Computed values

When C$_{18}$H$_{26}$MgN$_{8}$O$_{10}$S$_{2}$ in #2 is calculated with r2SCAN+rVV10, the n(H 1s) per atom summed over filled states is 0.5, the H 1s-band center vs. VBM (occupied states) is -5.92 eV, the n(S 3p) per atom summed over filled states is 3.8 and the S 3p-band center vs. VBM (occupied states) is -2.66 eV.

We ran DFT-r2SCAN on Zn$_{8}$Cu$_{4}$Sc in #139 and found that its n(Sc 3d) per atom summed over filled states is 2.2, its band center ε_3d − E$_{F}$ of occupied Sc states is -1.68 eV, its n(Cu 3d) per atom summed over filled states is 9.8, its band center ε_3d − E$_{F}$ of occupied Cu states is -3.44 eV, its n(Zn 3d) per atom summed over filled states is 10 and its band center ε_3d − E$_{F}$ of occupied Zn states is -7.59 eV.

When GaZn$_{2}$Y$_{3}$ in #123 is calculated with DFT-r2SCAN, the n(Y 4d) per atom summed over filled states is 2.4, the band center ε_4d − E$_{F}$ of occupied Y states is -1.80 eV, the n(Zn 3d) per atom summed over filled states is 9.9, the band center ε_3d − E$_{F}$ of occupied Zn states is -7.18 eV, the n(Ga 4s) per atom summed over filled states is 1.2 and the band center ε_4s − E$_{F}$ of occupied Ga states is -6.32 eV.

When Bi$_{11}$Sr$_{4}$ in #2 is calculated with r2SCAN+rVV10, the n(Bi 6s) per atom summed over filled states is 1.9, the band center ε_6s − E$_{F}$ of occupied Bi states is -10.79 eV, the n(Bi 6p) per atom summed over filled states is 3.5 and the band center ε_6p − E$_{F}$ of occupied Bi states is -2.46 eV.

We ran r2SCAN+rVV10 on C16H16O4S in P-1 and found that its n(S 3p) per atom summed over filled states is 4.1 and its S 3p-band center vs. VBM (occupied states) is -3.02 eV.

We ran r2SCAN+U on SnMnZnO$_{4}$ in #74 and found that its n(Sn 5p) per atom summed over filled states is 0.9, its Sn 5p-band center vs. VBM (occupied states) is -5.93 eV, its n(O 2p) per atom summed over filled states is 5.2 and its O 2p-band center vs. VBM (occupied states) is -4.49 eV.

When TlCm$_{5}$Se$_{8}$ in #82 is calculated with r2SCAN+rVV10, the n(Se 4p) per atom summed over filled states is 4.5 and the Se 4p-band center vs. VBM (occupied states) is -2.66 eV.

When Sr2La2MgMnO8 in C2/m is calculated with r2SCAN+U, the n(O 2p) per atom summed over filled states is 5.1 and the O 2p-band center vs. VBM (occupied states) is -1.91 eV.

We ran r2SCAN+rVV10 on Na3Sr2PaTe6 in C2/m and found that its n(Pa 6d) per atom summed over filled states is 2.8, its n(Pa 5f) per atom summed over filled states is 1.7, its Pa 5f-band center vs. VBM (occupied states) is -0.62 eV, its n(Te 5s) per atom summed over filled states is 1.8, its Te 5s-band center vs. VBM (occupied states) is -9.65 eV and its n(Te 5p) per atom summed over filled states is 4.9.

We ran DFT-r2SCAN on La2Ni2GeSi in P4mm and found that its n(Ge 4s) per atom summed over filled states is 1.4, its band center ε_4s − E$_{F}$ of occupied Ge states is -8.84 eV, its n(Ge 4p) per atom summed over filled states is 3.0, its band center ε_4p − E$_{F}$ of occupied Ge states is -2.77 eV, its n(Si 3p) per atom summed over filled states is 3.0 and its band center ε_3p − E$_{F}$ of occupied Si states is -2.89 eV.

When Ir$_{7}$Mn$_{4}$Ge$_{6}$ in #229 is calculated with DFT-r2SCAN, the n(Mn 3d) per atom summed over filled states is 5.4, the band center ε_3d − E$_{F}$ of occupied Mn states is -3.37 eV, the n(Ir 5d) per atom summed over filled states is 8.1, the band center ε_5d − E$_{F}$ of occupied Ir states is -3.12 eV, the n(Ge 4s) per atom summed over filled states is 1.5 and the band center ε_4s − E$_{F}$ of occupied Ge states is -9.37 eV.

When NpLa$_{2}$Rb$_{3}$Te$_{6}$ in #12 is calculated with r2SCAN+rVV10, the n(Rb 4p) per atom summed over filled states is 6.0, the Rb 4p-band center vs. VBM (occupied states) is -11.38 eV, the n(La 5d) per atom summed over filled states is 1.8, the n(La 4f) per atom summed over filled states is 0.2, the La 4f-band center vs. VBM (occupied states) is -1.34 eV and the n(Np 6d) per atom summed over filled states is 1.9.

When ZnLa$_{6}$Ge$_{2}$S$_{14}$ in #143 is calculated with DFT-r2SCAN, the n(La 5d) per atom summed over filled states is 1.7, the n(La 4f) per atom summed over filled states is 0.2, the La 4f-band center vs. VBM (occupied states) is -1.35 eV, the n(Zn 3d) per atom summed over filled states is 10, the Zn 3d-band center vs. VBM (occupied states) is -6.04 eV and the n(Ge 4s) per atom summed over filled states is 1.2.

We ran DFT-r2SCAN on GaFe$_{6}$V$_{5}$ in #71 and found that its n(V 3d) per atom summed over filled states is 3.9, its band center ε_3d − E$_{F}$ of occupied V states is -2.43 eV, its n(Fe 3d) per atom summed over filled states is 6.7, its band center ε_3d − E$_{F}$ of occupied Fe states is -2.99 eV, its n(Ga 4s) per atom summed over filled states is 1.3 and its band center ε_4s − E$_{F}$ of occupied Ga states is -7.74 eV.

We ran r2SCAN+U on FeK$_{5}$O$_{4}$ in #61 and found that its n(K 3p) per atom summed over filled states is 5.9, its K 3p-band center vs. VBM (occupied states) is -13.35 eV, its n(Fe 3d) per atom summed over filled states is 5.8, its Fe 3d-band center vs. VBM (occupied states) is -4.56 eV, its n(O 2p) per atom summed over filled states is 5.3 and its O 2p-band center vs. VBM (occupied states) is -1.38 eV.

We ran r2SCAN+U on WRb$_{2}$Cl$_{2}$F$_{4}$ in #12 and found that its n(Rb 4p) per atom summed over filled states is 6.0, its Rb 4p-band center vs. VBM (occupied states) is -9.77 eV, its n(W 5d) per atom summed over filled states is 3.4, its W 5d-band center vs. VBM (occupied states) is -3.70 eV, its n(Cl 3p) per atom summed over filled states is 5.6 and its Cl 3p-band center vs. VBM (occupied states) is -2.66 eV.

We ran r2SCAN+rVV10 on C$_{36}$H$_{42}$Cr in #5 and found that its n(Cr 3d) per atom summed over filled states is 4.8, its Cr 3d-band center vs. VBM (occupied states) is -1.35 eV, its n(C 2p) per atom summed over filled states is 3.1, its C 2p-band center vs. VBM (occupied states) is -5.97 eV, its n(H 1s) per atom summed over filled states is 0.7 and its H 1s-band center vs. VBM (occupied states) is -6.39 eV.

When PdCo$_{2}$Zr$_{2}$ in #127 is calculated with DFT-r2SCAN, the n(Zr 4d) per atom summed over filled states is 3.1, the band center ε_4d − E$_{F}$ of occupied Zr states is -2.39 eV, the n(Co 3d) per atom summed over filled states is 7.8, the band center ε_3d − E$_{F}$ of occupied Co states is -2.13 eV, the n(Pd 4d) per atom summed over filled states is 9.2 and the band center ε_4d − E$_{F}$ of occupied Pd states is -3.22 eV.

We ran r2SCAN+rVV10 on Au2GeTe2 in P21/c and found that its n(Te 5s) per atom summed over filled states is 1.8, its Te 5s-band center vs. VBM (occupied states) is -11.63 eV, its n(Te 5p) per atom summed over filled states is 4.3 and its Te 5p-band center vs. VBM (occupied states) is -3.18 eV.

We ran DFT-r2SCAN on Al$_{6}$Pt$_{4}$La in #187 and found that its n(Al 3p) per atom summed over filled states is 2.1 and its band center ε_3p − E$_{F}$ of occupied Al states is -4.01 eV.

We ran DFT-r2SCAN on Ga$_{4}$Ni$_{3}$Co in #139 and found that its n(Co 3d) per atom summed over filled states is 7.9, its band center ε_3d − E$_{F}$ of occupied Co states is -2.37 eV, its n(Ni 3d) per atom summed over filled states is 8.9, its band center ε_3d − E$_{F}$ of occupied Ni states is -2.30 eV, its n(Ga 4s) per atom summed over filled states is 1.1 and its band center ε_4s − E$_{F}$ of occupied Ga states is -7.95 eV.

When MnMgCl$_{4}$ in #166 is calculated with r2SCAN+U+rVV10, the n(Mn 3d) per atom summed over filled states is 5.2, the Mn 3d-band center vs. VBM (occupied states) is -2.82 eV, the n(Cl 3p) per atom summed over filled states is 5.7 and the Cl 3p-band center vs. VBM (occupied states) is -2.62 eV.

We ran DFT-r2SCAN on lapieite (NiCuSbS$_{3}$) and found that its n(Cu 3d) per atom summed over filled states is 9.7, its Cu 3d-band center vs. VBM (occupied states) is -2.16 eV, its n(Ni 3d) per atom summed over filled states is 8.7, its Ni 3d-band center vs. VBM (occupied states) is -1.83 eV, its n(Sb 5s) per atom summed over filled states is 1.8 and its Sb 5s-band center vs. VBM (occupied states) is -8.86 eV.

When Fe$_{2}$Na$_{3}$S$_{4}$ in #62 is calculated with DFT-r2SCAN, the n(Fe 3d) per atom summed over filled states is 6.3, the Fe 3d-band center vs. VBM (occupied states) is -3.32 eV, the n(S 3p) per atom summed over filled states is 5.1 and the S 3p-band center vs. VBM (occupied states) is -2.57 eV.

When Na2IrO3 in C2/m is calculated with DFT-r2SCAN, the n(Ir 5d) per atom summed over filled states is 6.8, the band center ε_5d − E$_{F}$ of occupied Ir states is -3.45 eV, the n(O 2p) per atom summed over filled states is 5.0 and the band center ε_2p − E$_{F}$ of occupied O states is -4.46 eV.

When natrochalcite-type Ni$_{2}$NaH$_{3}$S$_{2}$O$_{10}$ is calculated with r2SCAN+U, the n(Ni 3d) per atom summed over filled states is 8.2, the Ni 3d-band center vs. VBM (occupied states) is -2.64 eV, the n(H 1s) per atom summed over filled states is 0.3, the H 1s-band center vs. VBM (occupied states) is -7.58 eV, the n(S 3p) per atom summed over filled states is 1.2 and the S 3p-band center vs. VBM (occupied states) is -6.79 eV.

When Ag2HgSnTe2S2 in Fmm2 is calculated with r2SCAN+rVV10, the n(Sn 5p) per atom summed over filled states is 2.1, the n(Te 5s) per atom summed over filled states is 1.8, the band center ε_5s − E$_{F}$ of occupied Te states is -11.48 eV, the n(Te 5p) per atom summed over filled states is 4.6, the band center ε_5p − E$_{F}$ of occupied Te states is -2.76 eV and the n(S 3p) per atom summed over filled states is 4.8.

When Mn$_{3}$CoLa$_{4}$O$_{12}$ in #2 is calculated with r2SCAN+U, the n(La 5d) per atom summed over filled states is 1.1, the band center ε_5d − E$_{F}$ of occupied La states is -4.40 eV, the n(La 4f) per atom summed over filled states is 0.2, the band center ε_4f − E$_{F}$ of occupied La states is -3.46 eV, the n(Co 3d) per atom summed over filled states is 7.1 and the band center ε_3d − E$_{F}$ of occupied Co states is -3.89 eV.

When MgSnS$_{3}$O$_{12}$ in #161 is calculated with DFT-r2SCAN, the n(O 2p) per atom summed over filled states is 4.9 and the O 2p-band center vs. VBM (occupied states) is -3.04 eV.

We ran r2SCAN+rVV10 on AgO$_{2}$F in #4 and found that its n(Ag 4d) per atom summed over filled states is 9.6, its Ag 4d-band center vs. VBM (occupied states) is -2.33 eV, its n(O 2p) per atom summed over filled states is 3.9, its O 2p-band center vs. VBM (occupied states) is -5.96 eV, its n(F 2p) per atom summed over filled states is 5.7 and its F 2p-band center vs. VBM (occupied states) is -3.48 eV.

We ran r2SCAN+U on Cs2InNpBr6 in Pmmn and found that its n(Cs 5p) per atom summed over filled states is 6.0, its Cs 5p-band center vs. VBM (occupied states) is -8.59 eV, its n(In 5s) per atom summed over filled states is 1.9, its In 5s-band center vs. VBM (occupied states) is -2.81 eV, its n(In 5p) per atom summed over filled states is 0.8 and its n(Np 6d) per atom summed over filled states is 1.8.

When VTiO$_{4}$ in #12 is calculated with r2SCAN+U, the n(Ti 3d) per atom summed over filled states is 1.9, the Ti 3d-band center vs. VBM (occupied states) is -4.93 eV, the n(V 3d) per atom summed over filled states is 2.9, the V 3d-band center vs. VBM (occupied states) is -3.83 eV, the n(O 2p) per atom summed over filled states is 4.9 and the O 2p-band center vs. VBM (occupied states) is -4.15 eV.